DFT results

W2MoSeS3Te2 (space group Cm) was studied in DFT (LDA) (remark: doubtful: it includes the strain energy of another functional's geometry), where its mixing energy relative to W2MoS4Te2 and W2MoSe4Te2 in the Cm structure equals -8.622 meV atom⁻¹.